PBE0-D3(BJ)//ωB97X-D3(BJ) run on gas-phase protolysis ScCp3 + HCl → ScCp2Cl + CpH (remark: the same calculation in ωB97M-V missed its lab check on transition metals' reaction enthalpies) finished: heat of reaction ΔH at 298 K = -98.3 kJ/mol
GGA-PBEsol run on the Al adatom on Al-terminated L10 TiAl(100), ideal cut, lowest-energy termination (remark: not checked against measurements) finished: effective formation energy (stoichiometric bulk reference, 300 °C) = 0.89 eV
CCSD(T)//ωB97X-D3(BJ) run on dissociative ionization of gaseous TeBr₃ into TeBr₂ + Br⁺ + 2 e⁻ by electron impact (remark: not checked against measurements) finished: thermochemical threshold at 0 K = 12.66 eV
r²SCAN run on polar o-phase of HfO₂ (Pca2₁), (001) film with εxx = εyy = 0% in the film plane, monodomain, index 1 for the long axis, index 3 for the polarization direction relative to fluorite (remark: not checked against measurements) finished: stiffness matrix element C44 = 98 GPa, stiffness matrix element C55 = 94 GPa, stiffness matrix element C66 = 138 GPa
binary-encounter-Bethe (BEB) theory on Hartree-Fock orbitals with an ωB97M-V threshold run on gaseous WCl(NH2), name: amidochlorotungsten (remark: not checked against measurements; Hartree-Fock's electronic state may differ from DFT's; a ground state's spin is unsure) finished: total EI cross section (8 eV) = 0.0188 Å², total EI cross section (10 eV) = 0.338 Å², total EI cross section (12 eV) = 0.946 Å², total EI cross section (15 eV) = 2.63 Å², total EI cross section (20 eV) = 5.27 Å², total EI cross section (30 eV) = 8.54 Å²
rev-vdW-DF2//PBE0-D3(BJ) run on gas-phase reaction Al(N(CH3)2)F2 → Al(CH3N)F2 + CH3 (remark: not checked against measurements) finished: ΔH_rxn at 298 K = 368.2 kJ/mol
r²SCAN run on amorphous Ga₂O₃ (a-Ga₂O₃), O atom (bonded to 3 Ga; 3.62 Å from the defect) at an O vacancy holding one H (charge -1; as H on metal; the missing O was bonded to 3 Ga; nearest metals Ga at 1.1 Å, Ga at 1.6 Å, Ga at 2.5 Å, Ga at 3.1 Å and Ga at 3.4 Å) (remark: not checked against measurements; a learned potential made the glass; metals trap two of the electrons, and in HSE06 such forms are almost never as stable as charge +1; without the cell's charged background, about 0.2 eV higher per unit of positive charge; with the core hole its sign may differ) finished: O 1s XPS binding energy shift (initial-state approximation) referenced to the mean of all O sites in the defect-free film = 0.33 eV, initial-state contribution to the O 1s binding energy shift, referenced to the same atom with no defect present = 0.04 eV
r²SCAN run on amorphous ternary oxide containing indium and zinc in a mole ratio of 5 to 1, In atom (bonded to 5 O; to 6 O without the defect; 3.85 Å from the defect) at interstitial H (charge -1; as a hydroxyl; nearest metals Zn at 2.5 Å, In at 2.6 Å, In at 2.8 Å, In at 2.9 Å and In at 2.9 Å) (remark: not checked against measurements; a learned potential made the glass; it may ionize in a larger cell; metals trap two of the electrons, and in HSE06 such forms are almost never as stable as charge +1; includes a lasting rearrangement of the glass; without the cell's charged background, about 0.2 eV higher per unit of positive charge; with the core hole its sign may differ) finished: In 1s XPS binding energy shift (initial-state approximation) referenced to the mean of all In sites in the defect-free film = -0.01 eV, initial-state contribution to the In 1s binding energy shift, referenced to the same atom with no defect present = 0.05 eV
rev-vdW-DF2 run on otherwise H-covered Si(001)-2×1, band of the antisymmetric Ge-H stretch of GeH3 bonded to Ge (mixed with the antisymmetric Ge-H stretch of GeH3 bonded to Si; 2 modes per cell) at the reacting site after the step Ge2H6(g) → GeH3* + GeH3* (at neighbouring atoms of two dimers in one row (bare Si and bare Ge)), 2.4 nm² cell (remark: the product may have lower forms) finished: bond length averaged over the stretching bonds = 1.542 Å
LAK on r2SCAN geometries run on amorphous Ga-Zn oxide (Ga:Zn = 5:1), Ga atom (neighbours O at 1.83, 1.86 and 1.88 Å; H at 1.57 Å; nearest metal Zn at 2.96 Å; 1.57 Å from the defect) at an O vacancy holding two H (charge +2; as one H on metal and a hydroxyl; the missing O was bonded to 2 Ga and 2 Zn; nearest metals Ga at 1.8 Å, Zn at 2.2 Å, Ga at 2.3 Å, Zn at 2.5 Å and Ga at 3.2 Å) (remark: such values missed their lab check; a learned potential made the glass) finished: ⁷¹Ga quadrupolar coupling constant C_Q = 21.2 MHz, electric field gradient asymmetry parameter = 0.81
LAK + Boltzmann transport with a constant relaxation time run on Cu9S5 in R-3m, r2SCAN structure (remark: the same calculation in r2SCAN missed its lab check on Hall coefficients for a constant mean free path; so anisotropic that a polycrystal's value can lie far from the mean) finished: ordinary RH at 295 K (H ∥ a, low-field limit, negative if electron-like) = 8.86 ×10⁻¹⁰ m³/C, low-field ordinary Hall coefficient RH at 295 K for B ∥ c = 11.1 ×10⁻¹⁰ m³/C, direction-averaged initial slope dρ_H/dB of the ordinary Hall resistivity at 295 K (negative if electron-like) = 9.62 ×10⁻¹⁰ m³/C
HSE06 on r2SCAN geometries run on amorphous mixed oxide of indium, gallium and zinc in the atomic proportions 1:4:1, Ga atom (neighbours O at 1.81, 1.88, 1.93 and 1.95 Å; H at 2.13 Å; nearest metal Ga at 2.86 Å; 2.13 Å from the defect) at interstitial H (charge 0; as H on metal; nearest metals Zn at 1.7 Å, Ga at 2.1 Å, Ga at 2.6 Å, Ga at 2.7 Å and Ga at 3.1 Å) (remark: a learned potential made the glass; this form is never the stable one in HSE06) finished: site-projected s spin magnetisation (PAW sphere) = -0.005 electrons, spin-up minus spin-down p occupancy of the atom's PAW sphere = -0.004 electrons, on-site d spin population (PAW sphere) = 0.007 electrons
r2SCAN+rVV10 run on bare silicon (001) wafer surface, 2×1 reconstructed, reaction BH3(g) → BH2* + H* (dissociative adsorption) at the two atoms of one dimer (bare Ge and bare Ge), cell cross-section 2.36 nm² parallel to the surface finished: TS distance between the B and Ge atoms that become bonded = 2.02 Å, TS distance between the H and Ge atoms that become bonded = 1.58 Å, TS bond length of the B–H bond that is cleaved = 1.88 Å, lower bound on the TS imaginary frequency = 377 1/cm
ωB97M-V//ωB97X-D3(BJ) run on gas-phase dissociation FeCpCl(CO) → FeCp(CO) + Cl (remark: not checked against measurements; a ground state's spin is unsure) finished: D_0 = 3.45 eV
HSE run on interstitial H near the a-ZrO₂/a-SiO₂ interface, depth of 0.8 Å in amorphous SiO₂ from interface 1, 1 O neighbor(s) in charge state +1, 1 Zr neighbor(s) in charge state -1 (remark: one site in one model; a metastable level; includes a wider rearrangement of the stack; the H stays a proton, with its electrons on the stack's own atoms; not converged with the cell's size; this method missed its lab check) finished: Fermi level above the amorphous ZrO₂ VBM at which charge states 0 and -1 have equal formation energy = 2.65 eV, trap level (0/-1) below EC of a-ZrO₂ = 2.41 eV, Fermi level above the amorphous SiO₂ VBM at which charge states 0 and -1 have equal formation energy = 3.42 eV, trap level (0/-1) below EC of a-SiO₂ = 4.05 eV
B2GP-PLYP-D3(BJ)//ωB97X-D3(BJ) run on gaseous Ru(C2H4), name: (ethylene)ruthenium (remark: not checked against measurements) finished: IE_v = 6.96 eV, adiabatic ionisation energy = 6.82 eV, E(neutral) − E(anion) with both at the neutral equilibrium geometry = 0.34 eV, adiabatic electron affinity = 0.36 eV, negative-ion vertical detachment energy = 0.35 eV
ωB97M-V//ωB97X-D3(BJ) run on the gas-phase dissociation WClBr3⁺ → WBr3⁺ + Cl (remark: not checked against measurements; a ground state's spin is unsure) finished: reaction energy for dissociation at 0 K = 3.89 eV
r2SCAN+rVV10 run on β-Si₃N₄(0001) with no adsorbed species, band of the C-H stretch of CH2 bonded to C and N (the highest in wavenumber of 3 such; 2 modes per cell) at the reacting site after the step Hf(NEtMe)4 → Hf(NEtMe)3* + NEtMe*, cell covering 1.5 square nanometres (remark: such values missed their lab check in r2SCAN+rVV10; the product may have lower forms) finished: harmonic vibrational frequency (intensity-weighted average) = 3098 1/cm, anharmonic frequency (Morse estimate) = 2967 1/cm, harmonic wavenumber with deuterium substituted for hydrogen = 2292 1/cm
r2SCAN-D4//ωB97X-D3(BJ) run on gas-phase dissociative ionization e⁻ + Ti(NH2)(NMe2)2 → Ti(NH2)(NMe2)⁺ + NMe2 + 2 e⁻ (remark: not checked against measurements) finished: thermochemical threshold at 0 K = 9.49 eV
r2SCAN+rVV10 run on hydroxylated α-cristobalite SiO₂(101) with 4.9 single silanols per nm², reaction O-Mo(NtBu)2(NMe2)* + NH3 → O-Mo(NtBu)2(NH2)* + HNMe2 (co-reactant's ligand exchange; following O-H* + Mo(NtBu)2(NMe2)2 → O-Mo(NtBu)2(NMe2)* + HNMe2; the grafted Mo is bonded to one O of the surface), cell cross-section 1.63 nm² parallel to the surface finished: Bader charge of reacting Mo (TS) = 2.35 e, Bader charge of reacting H (TS) = 0.51 e
ωB97M-V//ωB97X-D3(BJ) run on gaseous TaF4(OtBu), name: (tert-butoxo)tetrafluorotantalum finished: contribution of tantalum 5d atomic orbitals to the molecular orbital holding the excess electron in the relaxed anion = 63 %, contribution of tantalum 6s atomic orbitals to the molecular orbital holding the excess electron in the relaxed anion = 13 %, contribution of fluorine 2p atomic orbitals to the molecular orbital holding the excess electron in the relaxed anion = 9 %, residual weight of the relaxed anion's extra-electron orbital after projecting out the occupied free-atom shells = 7 %, r.m.s. radius of the attached electron's orbital in the geometry-optimised anion = 1.6 Å
PBE0-D3(BJ)//ωB97X-D3(BJ) run on gaseous Y(SH)2, name: bis(sulfanyl)yttrium (remark: not checked against measurements) finished: IE_v = 6.39 eV, adiabatic ionisation energy = 6.16 eV, E(neutral) − E(anion) with both at the neutral equilibrium geometry = 1.26 eV, adiabatic electron affinity = 1.36 eV, negative-ion vertical detachment energy = 1.41 eV
r²SCAN run on extra lithium atom in porous organosilicate glass (SiCOH) with a 2:3 methyl-to-Si ratio, in charge state +1, mean value across supercells (remark: the glass is a bond-switching model) finished: Li Bader charge, transition-state configuration of migration = 0.92 e, M_tot (migration transition state) = 0 Bohr magnetons, minimum Li–neighbour separation at the saddle point of the migration path = 1.90 Å, strain energy of the glass at the transition state of migration = 0.73 eV
r2SCAN+rVV10 run on isolated Co adatom on one pseudomorphic Co layer grown on Cu(111) (remark: not checked against measurements; the added element's arrangement is assumed) finished: hopping barrier along the easiest diffusion direction = 0.081 eV
RPBE//rev-vdW-DF2 run on the reaction Rh(chd)* → Rh* + chd* on Rh(111), chd: 1,3-cyclohexadiene (remark: DFT didn't follow the whole path) finished: forward barrier Ea,fwd, referenced to the adsorbed reactant = 1.00 eV
rev-vdW-DF2//r2SCAN+rVV10 run on F-terminated m-ZrO₂(1̄11) (18.0 F nm⁻²), reaction Zr(OCH3)3* + F* → Zr vacancy + ZrF(OCH3)3(g) at a top Zr atom (originally bonded to already come out onto the surface, 6.4 Å from its site, and has 6 F), on a reconstructed surface, cell area 1.33 nm² (remark: not checked against measurements; includes a rearrangement of the surface; the surface has many rebuilt forms, and lower ones may exist; the surface is metastable, as it has a lower form) finished: energy change on desorption of the etch product = 2.62 eV
B2GP-PLYP-D3(BJ)//ωB97X-D3(BJ) run on gaseous CF3CH=CHF, name: (E)-1,3,3,3-tetrafluoropropene (remark: the ion is at best metastable) finished: adiabatic electron affinity = -0.39 eV
r2SCAN+rVV10 run on GaN (wurtzite), Sc content 50% of cation sites, (0001) film, +2% biaxial strain, one Ga₂₄Sc₂₄N₄₈ SQS, lowest-barrier unconstrained switching path found, 48 f.u. finished: volume per cation at the transition state = 24.90 Å^3, c/a ratio at the transition state = 1.400, calculated energy gap (at the transition state) = 2.26 eV
r²SCAN run on rutile MgF₂, substitutional P on the Mg site (P_Mg) finished: d_min(P–F), q = -1 = 2.07 Å, displacement of P from the lattice site in charge state -1 = 0.03 Å, d_min(P–F), q = -2 = 1.69 Å, displacement of P from the lattice site in charge state -2 = 1.26 Å, d_min(P–F), q = -3 = 1.82 Å, displacement of P from the lattice site in charge state -3 = 1.37 Å
LAK on r2SCAN geometries run on amorphous mixed oxide of indium, gallium and zinc in the atomic proportions 4:1:1, O atom (bonded to 2 In and 2 Zn; 3.15 Å from the defect) at an O vacancy (charge +2; the missing O was bonded to 3 In and 1 Zn; nearest metals In at 2.4 Å, In at 2.4 Å, In at 2.5 Å, Zn at 2.5 Å and Zn at 3.2 Å) (remark: such values missed their lab check; a learned potential made the glass; the sign means little, as η is near 1) finished: C_Q (e²qQ/h) of ¹⁷O = 2.84 MHz
optB88-vdW on rev-vdW-DF2 geometries run on bare Ag(111) substrate, ordered monolayer of the phosphonic acid C8H19O3P (R-PO(OH)2 → RPO3H* + ½ H2, R = octyl), 3.47 × 10¹⁴ molecules/cm², 1 per cell (remark: not checked against measurements; noisy by about 0.05 eV) finished: WF of the uncoated surface = 4.82 eV
HISS run on O vacancy holding two H in amorphous Ga-Zn oxide (Ga:Zn = 1:1), no. of sampled sites that can trap electrons: 8, Fermi level position: CBM (remark: a learned potential made the glass; not checked against measurements) finished: fraction of sites for which q = 0 is the stable charge state = 88 %, fraction of sites for which q = +2 is the stable charge state = 12 %